Simulation summary

Task: estimate the DFT-r2SCAN result for Ru in P63/mmc (in biaxial tension in (0001), equal strains in the plane, free along its normal).
Answer: distance between the Ru-Ru neighbours that the load stretches most (at 10% biaxial strain) 2.975 Å, distance between the Ru-Ru neighbours that the load stretches most (at 12% biaxial strain) 3.029 Å, distance between the Ru-Ru neighbours that the load stretches most (at 14% biaxial strain) 3.083 Å and distance between the Ru-Ru neighbours that the load stretches most (at 16% biaxial strain) 3.137 Å

Q: What does DFT-r2SCAN give for RuAl (ruthenium aluminide) in Pm-3m, #221 (in shear on (110) along [1-10], other stresses relaxed)?
A: The distance between the Ru-Ru neighbours that the load stretches most (at 28% shear strain) is 3.514 Å.